First-principles data

1. AgSc2Si3 (space group No. 69): r²SCAN electrons per atom (filled shells, Sc 3d) 2.0, band centre from the Fermi level (filled shells, Sc 3d) -2.18 eV, electrons per atom (filled shells, Ag 4d) 9.7, band centre from the Fermi level (filled shells, Ag 4d) -6.54 eV, electrons per atom (filled shells, Si 3p) 3.2, band centre from the Fermi level (filled shells, Si 3p) -4.12 eV
2. Ir4GeSi3 (space group Pm): r²SCAN mean Bader charge (Ir) -1.12 e, mean Bader charge (Ge) 0.59 e, mean Bader charge (Si) 1.30 e
3. NaPuCl6 (space group P-31m): r2SCAN+rVV10 shifted to the HSE06 gap refractive index at long wavelengths 1.89, electronic permittivity 3.57, refractive index at 589 nm 2.08, birefringence at long wavelengths 0.068, birefringence at 589 nm 0.196, onset of direct absorption at 1 per μm 2.30 eV
4. LuIn3 (space group Pm-3m): r²SCAN energy of formation -0.42 eV per atom
5. Na5NpS5 (space group C2/m): r2SCAN shifted to the HSE06 gap refractive index at 589 nm (at 24° from a) 2.67, refractive index at 589 nm (at 19° from b) 2.72, refractive index at 589 nm (at 39° from c) 2.88
6. Sc3MgNi4 (space group R-3m): r²SCAN elastic constant (C11) 180 GPa, elastic constant (C12) 79.0 GPa, elastic constant (C13) 74.5 GPa, elastic constant (C33) 184 GPa, elastic constant (C44) 41.8 GPa, elastic constant (C14) -7.2 GPa
7. FeMn2Pd5 (space group No. 139): r²SCAN absorption of a small sphere in water (400 to 700 nm) 12 μm²/μm³, absorption of a small sphere in water (700 to 1350 nm) 4.5 μm²/μm³
8. Sc4TaCo5 (space group P4/mmm): r²SCAN states at the Fermi level per eV per atom of its element (Sc 3d) 0.31, states at the Fermi level per eV per atom of its element (Ta 5d) 0.60, states at the Fermi level per eV per atom of its element (Co 3d) 0.18
9. Cu6PtRh (space group No. 123): r²SCAN field gradient Vzz (Rh) -0.66 ×10²¹ V/m², field gradient's asymmetry (Rh) 0.00
10. IrPdSe6 (space group No. 2): HSE computed least direct gap 1.02 eV, computed band gap with spin-orbit coupling 0.79 eV
11. Li2SrBe4O6 (space group P4/ncc): r2SCAN+SOC valence spin splitting 0.00 meV, valence spin splitting coefficient α 0.00 eV Å, conduction spin splitting 0.00 meV, conduction spin splitting coefficient α 0.00 eV Å
12. Ga2Ni3Rh3 (space group No. 47): r²SCAN log moment slope with log volume 2.20, hydrostatic bulk modulus 207 GPa
13. CHf2Sb (space group No. 194): r²SCAN nearest neighbours (Hf–C) 2.31 Å, nearest neighbours (Hf–Sb) 2.98 Å
14. Ba3Sb3Ti (space group No. 64): r2SCAN+rVV10 energy above hull 47 meV/atom, cohesive energy 3.96 eV/atom, density 5.04 g/cm³, formation energy with spin-orbit coupling -1.102 eV/atom
15. Cl3Cu3H6O6Y (space group No. 164): r2SCAN shifted to the HSE06 gap refractive index at 589 nm (across c) 1.83, refractive index at 589 nm (along c) 1.79
16. AsRuTa (space group No. 216): r²SCAN bulk modulus 207 GPa